Calculated properties

r²SCAN+rVV10 run on Nb3Zn3N [Fd-3m], (100) surface finished: electron work function = 3.5 eV